Calculated properties

Within rev-vdW-DF2, SiCl4* → SiCl3* + Cl* on the Si-terminated Mo3Si(110) surface with 3.0 CO/nm² preadsorbed (supercell area of 1.35 nm²) (remark: this method missed its lab check on clean surfaces' barriers; DFT didn't follow the whole path) is found to have an activation barrier from the adsorbed reactant of 0.34 eV. Ti transport along the Σ5 (001) twist grain boundary in fcc Ir was studied in RPBE (remark: the same calculation in r2SCAN missed its lab check), where its migration barrier of the pair of substitutional Ti and a vacancy on Ir sites (along [310]) equals 1.36 eV, its migration barrier of the pair of substitutional Ti and a vacancy on Ir sites (along [-130]) equals 1.38 eV, its migration barrier of the Ti interstitial or interstitialcy (along [310]) equals 1.28 eV and its migration barrier of the Ti interstitial or interstitialcy (along [-130]) equals 1.28 eV. GaP (F-43m) with 6.25% of the Ga atoms replaced by Si (1.5×10²¹ cm⁻³) (neutral dopants in a periodic supercell, undoped r2SCAN lattice parameters, without SOC) was studied in r2SCAN meta-GGA (remark: not checked against measurements), where its number of free electrons per dopant equals 1. An O atom (bonded to 2 Ga and 1 Zn; 4.00 Å from the defect) at an O vacancy (charge 0; the missing O was bonded to 2 Ga and 1 Zn; nearest metals Zn at 1.5 Å, Ga at 1.9 Å, Ga at 2.4 Å, Ga at 2.9 Å and Zn at 3.2 Å) in a-GaZnO (Ga:Zn = 1:2) was studied in r2SCAN meta-GGA (remark: not checked against measurements; a learned potential made the glass; includes a lasting rearrangement of the glass; with the core hole its sign may differ), where its initial-state O 1s binding-energy shift (relative to its element's mean in the defect-free film) equals 0.11 eV and its initial-state O 1s binding-energy shift (relative to the same atom without the defect) equals 0.12 eV. Within r²SCAN+rVV10//rev-vdW-DF2, the reaction CH3F* → CH3* + F* on Al/Cu-terminated θ-CuAl2(101) (remark: the same calculation in rev-vdW-DF2 missed its lab check) is found to have an activation barrier from the adsorbed reactant of 0.34 eV and an energy of the transition state relative to the gas-phase reactant of 0.11 eV. Within r2SCAN meta-GGA, in-plane B diffusion at the Rh(111)/TiN(111) coincidence interface (N-terminated TiN) (16:13 coincidence cell, rotation angle 13.9°, TiN strained by -0.4% and -0.4%) (remark: this method missed its lab check; an idealized interface) is found to have a migration barrier of the interstitial B (along [-101]) of 1.24 eV and a migration barrier of the interstitial B (along [1-21]) of 1.24 eV. Within PBEsol on rescaled r²SCAN geometries, the W_Mo-H_i pair in cubic Mo [Im-3m, No. 229] (108-site supercell, pair separation 3.62 Å, 1 common host neighbor, H coordinated by 4 Mo) (remark: not checked against measurements) is found to have a binding energy (positive if they attract) of -0.002 eV. The Be-Al pair (Be_Ga–Al_Ga) in wurtzite GaN (charge 0, spin 1/2, about Cs symmetry, nucleus: Ga with 4 N at 1.94 to 1.95 Å, 4.39 Å from the atom with the most spin, mean of 2 alike) was studied in DD-PBE0 on HSE06 geometries, where its quadrupole coupling eQVzz/h of ⁶⁹Ga equals 2.00 MHz and its net spin on the atom (in its Voronoi cell) equals 0.001 electrons. Within r²SCAN+rVV10, the reaction Zr* + F* + H2(g) → ZrH* + HF(g) at the added Zr atom (originally bonded to 6 F) on β-ZrF4(100) bearing one additional ZrF4 unit (1.54 nm² supercell) (remark: not checked against measurements) is found to have a reaction energy of the ligand's uptake of 2.30 eV. An In atom (bonded to 6 O at 2.07 to 2.65 Å) in a-InGaO (In:Ga = 2:1) (defect-free quenched configuration #5) was studied in LAK on r²SCAN geometries (remark: such values missed their lab check, which had only other elements; a learned potential made the glass), where its quadrupole coupling C_Q of ¹¹⁵In equals 318 MHz. Within r²SCAN on r²SCAN+rVV10 geometries, a Si atom (bonded to 2 H and 2 Cl) of intact adsorbed SiH2Cl2 on bare a-Al2O3 (adsorbed at an areal density of 0.90/nm²) (remark: one small patch, and a learned potential made the glass; at best metastable, as a reacted form is lower) is found to have a Bader charge of Si (ground state) of 2.73 e, a Bader charge of Si (with the core hole, counting its charge) of 1.93 e and an adsorbate's gain of Bader electrons with the core hole (which overstates the charge transfer) of 0.12. Within r²SCAN+rVV10, a bilayer of GaSe-type In2SeTe (Se-In-In-Te from the bottom) in AbbA BccB stacking (anion positions in capital letters, lowest atomic plane first) is found to have an interlayer spacing between the facing atomic planes of 3.229 Å, an interlayer shear mode of rigid layers of 12.4 cm-1 and an interlayer breathing mode of rigid layers of 21.2 cm-1.